W(NtBu)2(NMe2)2 adsorbed on α-cristobalite SiO2(101) with 4.9 single silanols per nm², coverage 0.61 per nm², intact by ωB97M-V//r2SCAN+rVV10 (remark: the same calculation in r2SCAN+rVV10 missed its lab check) → energy of adsorption, negative when adsorption is favorable -1.06 eV